Calculations on the (0001) surface plane of dhcp aluminium (11.8 Å film) with PBEsol+D3(BJ) yield an E_surf of 1.4 J/m^2. Experimentally, Al (Fm-3m) has a mean surface energy of 0.98 J/m².

Calculations on tungsten monophosphide [P6̄m2] with GGA-PBEsol yield a density of states within about 0.4 eV of the Fermi energy of 0.373 states/eV per atom.

With GGA-PBE, we obtain for MgZnGeSiO6 [R3] a heat of formation of -2.1 eV per atom.

Calculations on Sn2Pb2Ge4SeS7 [Cm] with rVV10 yield a D_calc of 5.257 g/cm^3, a mean nearest-neighbour (NN) spacing of 2.547 angstrom, a unit cell dimension a of 8.858 angstrom, a b-axis lattice constant of 7.916 angstrom, a c lattice constant of 12.06 angstrom and a cell angle beta (conventional cell) of 111.5 degrees.

Calculations on the (111) surface of diamond cubic Si [Fd-3m] (15.8 Å film, hydrogen-capped) with AM05 yield a VBM depth below vacuum of 4.6 eV.

With WC, we obtain for In₂Ga₄P₃Sb₃ [Pmm2] a density of states within about 0.4 eV of the Fermi energy of 0.045 states/eV per atom.

With r²SCAN, we obtain for the (110) surface plane of NaCl-type sodium hydride (6.8 Å film) a VBM depth below vacuum of 4.4 eV.

With GGA-PBE, we obtain for CuAu-ordered Ga2SbAs [P-4m2] a mean atomic volume of 27 Å^3/atom.

Calculations on FeVSi₂ [P2₁] with GGA-PBE (remark: doubtful: it includes the strain energy of another functional's geometry) yield a heat of formation of -0.4 eV per atom.

Calculations on Ge at the Al position (GeAl) (next to 6 Al, 4 Cu and 4 Ru) in Ru₂Cu₃Al₅ [C2/m] (20% Ge) with GGA-PBEsol yield a density of states within about 0.4 eV of the Fermi energy of 0.294 states/eV per atom.

With GGA-PBE, we obtain for Ga at the Au position (GaAu) in Au₂CuSn₃ [P6₃/mmc] (25% Ga) (remark: doubtful) a density of states within about 0.4 eV of the Fermi energy of 0.400 states/eV per atom.

Calculations on a neutral In vacancy defect (VIn) (site 1 of 2) in In₂GaSb₃ [P3m1] (24-atom cell, from the pure elements) with vdW-DF-C09 (remark: doubtful: it includes the strain energy of another functional's geometry) yield a formation energy E_f of 2.0 eV.

Calculations on the (100) surface plane of Co₄Pt₂Ni [C2/m] (12.7 Å film) with optB88-vdW yield an E_vac − E_F of 4.9 eV.

Calculations on the (101) surface plane of RuNiSi₄ [P4/mmm] (9.5 Å film) with GGA-PBE yield an E_vac − E_F of 5.0 eV.

With LDA, we obtain for HfSn₂GeO₈ [P1̄] a D_calc of 7.564 g/cm^3, a mean nearest-neighbour (NN) spacing of 1.954 angstrom, a unit cell dimension a of 4.685 angstrom, a b-axis lattice constant of 5.581 angstrom, a c lattice constant of 5.588 angstrom and a mean nearest-neighbour (NN) distance of tin for a coordination number of 6 of 2.055 angstrom.

With PET-OMat-S (machine-learned potential), we obtain for Pb₃Sn₂Se₂Te₃ [Imm2] a lowest zone-center optical phonon frequency (negative if imaginary) of -70.94 cm⁻¹.

With GGA-PBE, we obtain for C substituting for N in rock-salt ZrN [Fm-3m] (1 in 16) (remark: doubtful: it includes the strain energy of another functional's geometry) a substitutional energy of 1.4 eV.

With BLYP, we obtain for SrAuSi₃ [I4mm] (remark: doubtful: it includes the strain energy of another functional's geometry) a heat of formation of -0.2 eV per atom.

Calculations on the (112̄0) surface plane of GaAlAsSb [R3m] (8.5 Å film) with HSE yield a VBM depth below vacuum of 5.3 eV.

With PBEsol+D3(BJ), we obtain for a neutral H vacancy defect (VH) in CsKHCl [P4mm] (32-atom cell, from the pure elements) (remark: doubtful: it includes the strain energy of another functional's geometry) a formation energy E_f of 1.4 eV.

Calculations on cubic dimagnesium silicide with GGA-PBE yield a unit cell dimension a of 6.359 angstrom, a D_calc of 1.981 g/cm^3, a mean nearest-neighbour (NN) spacing of 2.754 angstrom and a mean nearest-neighbour (NN) distance of silicon for a coordination number of 8 of 2.754 angstrom. When it is measured, a = 6.35 Å (β (antifluorite), precipitate in Al alloy matrix) and the density is 2 g/cm³ (antifluorite).

Calculations on Y₂AlN₃ [Immm] with GGA-PBE yield a unit cell dimension a of 3.266 angstrom, a b-axis lattice constant of 4.837 angstrom, a c lattice constant of 9.797 angstrom, a D_calc of 5.295 g/cm^3, a mean nearest-neighbour (NN) spacing of 2.243 angstrom and a mean nearest-neighbour (NN) distance of yttrium for a coordination number of 6 of 2.392 angstrom.

With GGA-PBEsol, we obtain for the (11-20) surface of Sn5SeTe4 [R-3m] (6.6 Å film) (remark: doubtful) an E_vac − E_F of 4.4 eV.

Calculations on HfZrO4 [P21] with r²SCAN yield a calculated bandgap energy of 4.2 eV.

Calculations on 2H-CuAlO2 [P63/mmc] with HSE yield a calculated maximum bandgap in the neighbourhood of the Fermi energy of 3.340 eV and a calculated ε(lowest unoccupied) − ε(highest occupied) of 3.340 eV.

Calculations on the (100) surface of TaW [Cmmm] (9.6 Å film) with GGA-PBE yield a density of states within about 0.2 eV of the Fermi energy of 1.167 states/eV per atom.

Calculations on the (001) surface plane of monoclinic hafnium(IV) oxide [P2₁/c] (5.3 Å film) with HSE06@PBE yield a CBM depth below vacuum of 2.3 eV. In the lab, HfO2 (phase not stated) shows an electron affinity of 2.7 eV.

With GGA-PBEsol, we obtain for a nanosheet of WMoSe₄ [C2/m] (1 layer) a VBM depth below vacuum of 5.4 eV.

Calculations on V₂NbB₃ [P3̄m1] with RPBE yield a density of states within about 0.4 eV of the Fermi energy of 0.281 states/eV per atom.

With GGA-PBEsol, we obtain for the (001) surface plane of iron monoboride [Pnma] (5.9 Å film) a density of states within about 0.2 eV of the Fermi energy of 0.606 states/eV per atom, a spin polarization P close to the Fermi level of -51.17 % and a maximum local spin moment of 1.905 μ_B.

Calculations on the (110) surface of zinc-blende SiGe [F-43m] (5.9 Å film, hydrogen-capped) with HSE yield a calculated E_g (direct) of 2.217 eV.

Calculations on a neutral B interstitial in ZrGa3 [C2/m] (32-atom cell, Zr-rich) with r²SCAN (remark: doubtful: it includes the strain energy of another functional's geometry) yield a formation energy E_f of 2.1 eV.